Computed values

| Crystal | Case | Method | Remark | Defect-induced initial-state O 1s CLS of a single atom at 2.6 Å from the centre of the defect [eV] | Defect-induced initial-state O 1s CLS of a single atom at 2.7 Å from the centre of the defect [eV] | Defect-induced initial-state O 1s CLS of a single atom at 2.8 Å from the centre of the defect [eV] | Initial-state ΔBE(Si 2p) due to the defect (single atom, lower ΔBE of 2 site types 3.6 Å from defect center) [eV] | Defect-induced ΔE<sub>B</sub>(Si 2p) (initial state, one atom 3.6 Å from the defect center, higher of 2 distinct values there) [eV] | Defect-induced initial-state O 1s CLS of a single atom at 3.6 Å from the centre of the defect [eV] |
|---|---|---|---|---|---|---|---|---|---|
| SiO<sub>2</sub>/Si(110) stack | O dangling bond (backed by one Si) (charge -1; 5.8 Å into the amorphous SiO2 from the interface; nearest its centre are O at 0.0 Å, Si at 1.6 Å and Si at 1.8 Å) in a stack | PBEsol on HSE06 geometries | atoms' shifts narrowly missed their lab check; one small model of the interface; atoms move off their sites | -0.87 | -0.85 | -0.51 | -0.96 | -0.76 | -2.06 |